Within r2SCAN ΔSCF on r2SCAN+rVV10 geometries, a surface Ru atom (bonded to 6 Al and 4 Ru, and to C and Si of the adsorbate; 0.2 Å above the adsorbate-free surface's top heavy atom) beside reacted SiMe3Cl (split into C2H6Si (on Ru), CH3 (on Ru) and Cl (on Al and Ru)) on bare RuAl (110) substrate (coverage 1.00 × 10¹⁴ cm⁻²) (remark: its lab check passed, but had no case like this; other products may be lower) is found to have a ΔBE(Ru 3d5/2) vs. the substrate peak of 0.46 eV, an initial-state component of the Ru 3d5/2 binding energy shift with respect to the substrate line of 0.42 eV and a Ru 3d5/2 XPS shift due to final-state effects, measured from the substrate's own peak of 0.04 eV.